Simulation summary

compound, symmetry, functional, remark, result
(H3O)2C2O2N8, C2/m, r²SCAN+rVV10, -, ΔE(VB1–VB2) 0.50 eV
hexagonal Ga3Zr4, P6/mmm, r2SCAN, -, bulk modulus K 116 GPa
orthorhombic EuGe2Li, Pnma, r2SCAN, "metallic, and in good metals electrons carry most of the heat", K/G 1.22; longitudinal wave velocity 4.09 km s⁻¹; S-wave velocity V_S 2.56 km s⁻¹; Debye velocity 2.82 km s⁻¹; θ_Debye 302 K; amorphous limit of the lattice thermal conductivity 0.66 W m-1 K-1
tetragonal AlCoTi2, I4/mmm, r2SCAN, -, average QTAIM charge of Ti 0.71 e; average QTAIM charge of Co -1.76 e; average QTAIM charge of Al 0.34 e